{"formula": "monoclinic ordered Hf0.5Zr0.5GeO4", "sg": "P2, #3", "xc": "PBE", "mean distance between the germanium site and the 6 closest atoms [Å]": 1.949}